Simulation summary

With r2SCANh, we obtain for half-Heusler HfIrBi a computed E_gap of 0.3 eV.